Calculated properties

ωB97M-V//ωB97X-D3(BJ) run on gas-phase ligand-exchange reaction Ga(CH3)F2 + Al(CH3)3 → Ga(CH3)2F + Al(CH3)2F (remark: not checked against measurements) finished: enthalpy of reaction at 298 K = -99.3 kJ/mol, Gibbs free energy change for the reaction at 100 °C and 1 bar = -103.7 kJ/mol, Gibbs free energy change for the reaction at 200 °C and 1 bar = -104.8 kJ/mol, Gibbs free energy change for the reaction at 300 °C and 1 bar = -105.8 kJ/mol, Gibbs free energy change for the reaction at 400 °C and 1 bar = -106.9 kJ/mol
ωB97M-V//ωB97X-D3(BJ) run on gas-phase proton-transfer reaction IrCl3 + N2H4 → Ir(NH2NH)Cl2 + HCl (remark: this method missed its lab check on transition metals' reaction enthalpies; strong spin-orbit coupling is left out) finished: enthalpy of reaction at 298 K = -84.8 kJ/mol, Gibbs free energy change for the reaction at 100 °C and 1 bar = -70.8 kJ/mol, Gibbs free energy change for the reaction at 200 °C and 1 bar = -67.2 kJ/mol, Gibbs free energy change for the reaction at 300 °C and 1 bar = -63.7 kJ/mol, Gibbs free energy change for the reaction at 400 °C and 1 bar = -60.4 kJ/mol
ωB97M-V//ωB97X-D3(BJ) run on gas-phase oxygen transfer WCp2 + N2O → WOCp2 + N2 (remark: this method missed its lab check on transition metals' reaction enthalpies; strong spin-orbit coupling is left out) finished: enthalpy of reaction at 298 K = -426.1 kJ/mol, Gibbs free energy change for the reaction at 100 °C and 1 bar = -423.8 kJ/mol, Gibbs free energy change for the reaction at 200 °C and 1 bar = -423.6 kJ/mol, Gibbs free energy change for the reaction at 300 °C and 1 bar = -423.5 kJ/mol, Gibbs free energy change for the reaction at 400 °C and 1 bar = -423.4 kJ/mol
PBE0-D3(BJ)//ωB97X-D3(BJ) run on gas-phase reaction Ta(N(CH3)2)5 + SiH3OH → Ta(N(CH3)2)4(OSiH3) + HN(CH3)2, second reactant: a molecular model of a lone silanol, in its smallest model; surface modeled: silica (remark: not checked against measurements) finished: enthalpy of reaction at 298 K = -80.9 kJ/mol
PBE0-D3(BJ)//ωB97X-D3(BJ) run on gas-phase abstraction Ir(acac)(CO)2 + O → Ir(CH3C(O)CHC(CH2)O)(CO)2 + OH, acac: acetylacetonate (remark: the same calculation in ωB97M-V missed its lab check on transition metals' reaction enthalpies) finished: enthalpy of reaction at 298 K = -44.0 kJ/mol
r2SCAN-D4//ωB97X-D3(BJ) run on addition reaction WO2Cl2 + HF → WO(OH)Cl2F in the gas phase (remark: not checked against measurements) finished: enthalpy of reaction at 298 K = -74.9 kJ/mol
r2SCAN-D4//ωB97X-D3(BJ) run on the gas-phase ligand exchange Mo(CH3)Cl4 + Al(CH3)3 → Mo(CH3)2Cl3 + Al(CH3)2Cl (remark: not checked against measurements) finished: enthalpy of reaction at 298 K = -81.1 kJ/mol
r2SCAN-D4//ωB97X-D3(BJ) run on addition reaction Mo((CH3)3CN)2(N(CH3)2)2 + SiH4 → Mo((CH3)3CNH)((CH3)3CN)(N(CH3)2)2(SiH3) in the gas phase (remark: not checked against measurements) finished: enthalpy of reaction at 298 K = 33.4 kJ/mol
ωB97M-V//ωB97X-D3(BJ) run on Rh(CH2CHCH2)(CO)2 + CH3C(O)OH → Rh(CH3C(O)O)(CO)2 + CH3CHCH2 (protonolysis, gas phase) (remark: this method missed its lab check on transition metals' reaction enthalpies) finished: enthalpy of reaction at 298 K = -11.3 kJ/mol, Gibbs free energy change for the reaction at 100 °C and 1 bar = -11.4 kJ/mol, Gibbs free energy change for the reaction at 200 °C and 1 bar = -11.2 kJ/mol, Gibbs free energy change for the reaction at 300 °C and 1 bar = -10.9 kJ/mol, Gibbs free energy change for the reaction at 400 °C and 1 bar = -10.6 kJ/mol
ωB97M-V//ωB97X-D3(BJ) run on CoCl2 + SiH2Cl2 → Co(SiHCl2)Cl + HCl (silylation, gas phase) (remark: not checked against measurements; a ground state's spin is unsure; an atom bridges the metal and another atom in the product) finished: enthalpy of reaction at 298 K = 142.2 kJ/mol, Gibbs free energy change for the reaction at 100 °C and 1 bar = 137.4 kJ/mol, Gibbs free energy change for the reaction at 200 °C and 1 bar = 136.2 kJ/mol, Gibbs free energy change for the reaction at 300 °C and 1 bar = 134.9 kJ/mol, Gibbs free energy change for the reaction at 400 °C and 1 bar = 133.5 kJ/mol
r2SCAN-D4//ωB97X-D3(BJ) run on gas-phase ligand-exchange reaction ScBr3 + SiCl(CH3)3 → ScBr2Cl + SiBr(CH3)3 (remark: not checked against measurements) finished: enthalpy of reaction at 298 K = 4.9 kJ/mol
PW6B95-D3(BJ)//ωB97X-D3(BJ) run on the gas-phase oxidative addition IrH(PF3)3 + NH3 → IrH2(NH2)(PF3)3 (remark: the same calculation in ωB97M-V missed its lab check on transition metals' reaction enthalpies; a species has a lower, rearranged form; strong spin-orbit coupling is left out; the path may end in a higher isomer of the product; a species is a high-lying triplet, not what would really form) finished: enthalpy of reaction at 298 K = 233.8 kJ/mol
PW6B95-D3(BJ)//ωB97X-D3(BJ) run on gas-phase ligand-exchange reaction BBr3 + Al(C2H5)3 → BBr2CH2CH3 + Al(C2H5)2Br (remark: not checked against measurements) finished: enthalpy of reaction at 298 K = -137.7 kJ/mol
CCSD(T)//ωB97X-D3(BJ) run on gas-phase ligand-exchange reaction NbI5 + Al(CH3)2Cl → NbClI4 + Al(CH3)2I (remark: not checked against measurements) finished: enthalpy of reaction at 298 K = 9.9 kJ/mol
r2SCAN-D4//ωB97X-D3(BJ) run on gas-phase abstraction Rh(EtCp)(chd) + OH → Rh(cyclo[C(CH2CH2)CHCHCHCH])(chd) + H2O, chd: 1,3-cyclohexadiene (remark: the same calculation in ωB97M-V missed its lab check on transition metals' reaction enthalpies) finished: enthalpy of reaction at 298 K = -78.5 kJ/mol
CCSD(T)//ωB97X-D3(BJ) run on the gas-phase ligand exchange CoCl2 + AlI3 → CoClI + AlClI2 (remark: not checked against measurements) finished: enthalpy of reaction at 298 K = -24.0 kJ/mol
r2SCAN-D4//ωB97X-D3(BJ) run on gas-phase ligand exchange MoCp2Cl2 + Al(CH3)3 → Mo(CH3)Cp2Cl + Al(CH3)2Cl (remark: not checked against measurements) finished: enthalpy of reaction at 298 K = -51.0 kJ/mol
r2SCAN-D4//ωB97X-D3(BJ) run on the gas-phase ligand exchange Ru(acac)2(CO)2 + Al(CH3)2Cl → Ru(acac)Cl(CO)2 + Al(acac)(CH3)2, acac: acetylacetonate (remark: not checked against measurements) finished: enthalpy of reaction at 298 K = -24.9 kJ/mol
PBE0-D3(BJ)//ωB97X-D3(BJ) run on the gas-phase protolysis SiH3N(CH3)2 + CH3CH2OH → SiH3OCH2CH3 + HN(CH3)2 finished: enthalpy of reaction at 298 K = -38.2 kJ/mol
PBE0-D3(BJ)//ωB97X-D3(BJ) run on gas-phase protolysis Ir(CH2CHCHCH2)Cp + HI → Ir(CH2CHCHCH2)I + CpH (remark: the same calculation in ωB97M-V missed its lab check on transition metals' reaction enthalpies) finished: enthalpy of reaction at 298 K = 82.2 kJ/mol
PW6B95-D3(BJ)//ωB97X-D3(BJ) run on gas-phase proton-transfer reaction Al(CH3)Cl2 + HCl → AlCl3 + CH4 finished: enthalpy of reaction at 298 K = -141.2 kJ/mol
PW6B95-D3(BJ)//ωB97X-D3(BJ) run on gas-phase Cp protonolysis CpRh(CH2=CHCH=CH2) + CH3OH → Rh(CH2CHCHCH2)(CH3O) + CpH (remark: the same calculation in ωB97M-V missed its lab check on transition metals' reaction enthalpies) finished: enthalpy of reaction at 298 K = 180.2 kJ/mol
r2SCAN-D4//ωB97X-D3(BJ) run on gas-phase ligand-exchange reaction SiBr4 + Al(C2H5)3 → SiBr3CH2CH3 + Al(C2H5)2Br (remark: not checked against measurements) finished: enthalpy of reaction at 298 K = -124.8 kJ/mol
ωB97M-V//ωB97X-D3(BJ) run on gas-phase proton-transfer reaction GeCl2(OCH3)2 + CH3OH → GeCl(OCH3)3 + HCl finished: enthalpy of reaction at 298 K = 23.0 kJ/mol, Gibbs free energy change for the reaction at 100 °C and 1 bar = 29.5 kJ/mol, Gibbs free energy change for the reaction at 200 °C and 1 bar = 31.7 kJ/mol, Gibbs free energy change for the reaction at 300 °C and 1 bar = 33.9 kJ/mol, Gibbs free energy change for the reaction at 400 °C and 1 bar = 36.0 kJ/mol
PW6B95-D3(BJ)//ωB97X-D3(BJ) run on gas-phase abstraction Ru(CH3)Cp(CO)2 + O → Ru(CH2)Cp(CO)2 + OH (remark: the same calculation in ωB97M-V missed its lab check on transition metals' reaction enthalpies) finished: enthalpy of reaction at 298 K = -12.8 kJ/mol
ωB97M-V//ωB97X-D3(BJ) run on gas-phase reaction HfCpCl3 + B(OH)(OSiH3)2 → Hf(OB(OSiH3)2)Cl3 + CpH, second reactant: a molecular model of boron's hydroxyl; surface modeled: silica (remark: not checked against measurements; the new group bends back onto the metal, which a surface may not allow) finished: enthalpy of reaction at 298 K = 18.2 kJ/mol, Gibbs free energy change for the reaction at 100 °C and 1 bar = 20.2 kJ/mol, Gibbs free energy change for the reaction at 200 °C and 1 bar = 21.6 kJ/mol, Gibbs free energy change for the reaction at 300 °C and 1 bar = 23.2 kJ/mol, Gibbs free energy change for the reaction at 400 °C and 1 bar = 25.0 kJ/mol
CCSD(T)//PBE0-D3(BJ) run on the gas-phase reaction NiF2 + SiH4 → NiHF + SiH3F (remark: not checked against measurements; the program warned about an electronic state; a large T1 diagnostic) finished: reaction enthalpy at 298 K = -18.2 kJ/mol
r2SCAN-D4//ωB97X-D3(BJ) run on gas-phase addition of SiH4 to Ta((CH3)3CN)(N(CH3)2)3 to give Ta((CH3)3CNH)(N(CH3)2)3(SiH3) (with SiH4 as the second reactant) (remark: not checked against measurements) finished: enthalpy of reaction at 298 K = 15.4 kJ/mol
ωB97M-V//ωB97X-D3(BJ) run on the gas-phase ligand exchange Co(EtCp)2 + AlH3 → CoH(EtCp) + AlH2(EtCp) (remark: not checked against measurements) finished: enthalpy of reaction at 298 K = 73.7 kJ/mol, Gibbs free energy change for the reaction at 100 °C and 1 bar = 46.5 kJ/mol, Gibbs free energy change for the reaction at 200 °C and 1 bar = 39.2 kJ/mol, Gibbs free energy change for the reaction at 300 °C and 1 bar = 31.9 kJ/mol, Gibbs free energy change for the reaction at 400 °C and 1 bar = 24.6 kJ/mol
r2SCAN-D4//ωB97X-D3(BJ) run on the gas-phase ligand exchange MoO2I2 + Al(C2H5)3 → MoO2(C2H5)I + Al(C2H5)2I (remark: not checked against measurements) finished: enthalpy of reaction at 298 K = -47.4 kJ/mol
CCSD(T)//ωB97X-D3(BJ) run on the gas-phase ligand exchange Ti(N(CH3)2)2Cl2 + SiH2Cl2 → Ti(N(CH3)2)Cl3 + SiH2ClN(CH3)2 (remark: not checked against measurements) finished: enthalpy of reaction at 298 K = -22.9 kJ/mol
PW6B95-D3(BJ)//ωB97X-D3(BJ) run on the gas-phase protolysis SnCl2 + HI → SnClI + HCl finished: enthalpy of reaction at 298 K = -15.7 kJ/mol